scalar-relativistic ωB97M-V gives the Ga + Ru system (two neutral atoms in free space) (lowest electronic state found, head-on collision, by centre-of-mass energy) (remark: not checked against measurements) a minimum approach distance at an energy of 1000 eV of 0.615 Å and a minimum approach distance at an energy of 3000 eV of 0.4434 Å.
scalar-relativistic PBE0 gives the W + Pt system (two neutral atoms in free space) (lowest electronic state found, head-on collision, by centre-of-mass energy) (remark: not checked against measurements) a minimum approach distance at an energy of 300 eV of 0.998 Å, a minimum approach distance at an energy of 1000 eV of 0.769 Å and a minimum approach distance at an energy of 3000 eV of 0.584 Å.
scalar-relativistic PBE0 predicts that the O + Sb system (two neutral atoms in free space) (lowest electronic state found, head-on collision, by centre-of-mass energy) (remark: not checked against measurements) has a minimum approach distance at an energy of 1000 eV of 0.4701 Å and a minimum approach distance at an energy of 3000 eV of 0.3033 Å.
scalar-relativistic Hartree-Fock predicts that the Si + Zr system (two neutral atoms in free space) (lowest electronic state found, head-on collision, by centre-of-mass energy) (remark: not checked against measurements) has a minimum approach distance at an energy of 1000 eV of 0.518 Å and a minimum approach distance at an energy of 3000 eV of 0.3434 Å.
scalar-relativistic ωB97M-V predicts that the Co + Ru system (two neutral atoms in free space) (lowest electronic state found, head-on collision, by centre-of-mass energy) (remark: not checked against measurements) has a minimum approach distance at an energy of 1000 eV of 0.601 Å and a minimum approach distance at an energy of 3000 eV of 0.4252 Å.
scalar-relativistic r2SCAN predicts that the He + Kr system (two neutral atoms in free space) (lowest electronic state found, head-on collision, by centre-of-mass energy) (remark: this method missed its lab check on noble gases' repulsion below 80 eV) has a minimum approach distance at an energy of 1 eV of 2.001 Å, a minimum approach distance at an energy of 3 eV of 1.680 Å, a minimum approach distance at an energy of 10 eV of 1.307 Å, a minimum approach distance at an energy of 30 eV of 0.947 Å, a minimum approach distance at an energy of 100 eV of 0.632 Å and a minimum approach distance at an energy of 300 eV of 0.4201 Å.
scalar-relativistic ωB97M-V predicts that the B + Zr system (two neutral atoms in free space) (lowest electronic state found, head-on collision, by centre-of-mass energy) (remark: not checked against measurements) has a minimum approach distance at an energy of 1 eV of 1.472 Å, a minimum approach distance at an energy of 3 eV of 1.390 Å, a minimum approach distance at an energy of 10 eV of 1.227 Å, a minimum approach distance at an energy of 30 eV of 1.031 Å, a minimum approach distance at an energy of 100 eV of 0.797 Å and a minimum approach distance at an energy of 300 eV of 0.577 Å.
scalar-relativistic MP2 predicts that an isolated pair of neutral F and In atoms (lowest electronic state found, head-on collision, by centre-of-mass energy) (remark: not checked against measurements) has a minimum approach distance at an energy of 1000 eV of 0.4802 Å and a minimum approach distance at an energy of 3000 eV of 0.3127 Å.
scalar-relativistic Hartree-Fock predicts that an isolated pair of neutral F and Ni atoms (lowest electronic state found, head-on collision, by centre-of-mass energy) (remark: not checked against measurements) has a minimum approach distance at an energy of 1 eV of 1.401 Å, a minimum approach distance at an energy of 3 eV of 1.338 Å, a minimum approach distance at an energy of 10 eV of 1.203 Å, a minimum approach distance at an energy of 30 eV of 1.020 Å, a minimum approach distance at an energy of 100 eV of 0.781 Å and a minimum approach distance at an energy of 300 eV of 0.573 Å.
scalar-relativistic r2SCAN gives an isolated pair of neutral Cr and Bi atoms (lowest electronic state found, head-on collision, by centre-of-mass energy) (remark: not checked against measurements) a minimum approach distance at an energy of 300 eV of 0.904 Å, a minimum approach distance at an energy of 1000 eV of 0.660 Å and a minimum approach distance at an energy of 3000 eV of 0.4754 Å.
scalar-relativistic Hartree-Fock predicts that the Ti + Cu system (two neutral atoms in free space) (lowest electronic state found, head-on collision, by centre-of-mass energy) (remark: not checked against measurements) has a minimum approach distance at an energy of 3 eV of 1.872 Å, a minimum approach distance at an energy of 10 eV of 1.515 Å, a minimum approach distance at an energy of 30 eV of 1.217 Å, a minimum approach distance at an energy of 100 eV of 0.940 Å, a minimum approach distance at an energy of 300 eV of 0.712 Å and a minimum approach distance at an energy of 1000 eV of 0.516 Å.
scalar-relativistic Hartree-Fock gives the Ag + Te system (two neutral atoms in free space) (lowest electronic state found, head-on collision, by centre-of-mass energy) (remark: not checked against measurements) a minimum approach distance at an energy of 1000 eV of 0.725 Å and a minimum approach distance at an energy of 3000 eV of 0.524 Å.